DFT results

Al2PSb (R3m, #160) was studied in DFT (r2SCAN) (remark: without LO-TO splitting), where its highest zone-center phonon equals 419 cm⁻¹.